Computed values

Calculations on Si on Hf's site near the interface of monoclinic HfO2(001) on amorphous SiO2 (0.4 Å from interface 2 on the m-HfO2 side, 7-fold O-coordinated site) with r²SCAN (remark: one site in one model; involves a charge at which the stack's own anions bond to each other; the same calculation in HSE06 missed its lab check) yield a thermodynamic transition level ε(+2/0) referenced to the valence band maximum of monoclinic HfO2 of 0.47 eV.